Crystal & Symmetry & Functional & Remark & Result \\
\hline
Tl2SnO3 & Cmcm & r2SCAN & - & volume 18.9 Å³/atom \\
trigonal F$_6$HfLi$_2$ & #162 & r²SCAN, with faces that PET-OMat relaxed and DFT didn't & - & formation energy of a 5 nm particle, from slabs that a learned potential alone relaxed -3.711 eV per atom \\
Sr3BN3 & P4/mmm & r2SCAN & - & magnetic moment 0.00 μB/atom \\
tetragonal LaOs$_2$P$_2$ & #139 & PBE & - & density 10.66 g/cm³; cohesive energy 6.38 eV/atom; states at Fermi level 0.59 per eV per atom \\
germanium-doped GaSb with a dopant concentration of 10^19.7 cm⁻³, annealed at 375 °C after growth at 700 °C, an anion share of 0.5 and a hydrogen partial pressure of 10^−2.5 bar & - & our DFT code (r²SCAN) & - & log10 of the holes per cm³ 19.71; log10 of the compensating charge per cm³ 16.02; log10 of the solubility per cm³ 20.50; supersaturation -0.396 eV \\
fourfold-coordinated vacancy adjacent to Sc in HfO$_2$ at Δμ(O) = −2.6 eV & - & VASP (HSE06 single points, Freysoldt) & Fermi level 2 eV below the conduction edge & formation energy 3.32 eV \\
tetragonal GaLiS$_4$Ti(100) surface & #82 & G0W0 from r²SCAN, with the vacuum from r²SCAN & - & ionisation energy by G0W0 8.21 eV; electron affinity by G0W0 5.35 eV \\
rhombohedral LuN$_4$Sc$_3$(01$\bar{1}$8) surface & #166 & r2SCAN & - & ionization potential 3.52 eV \\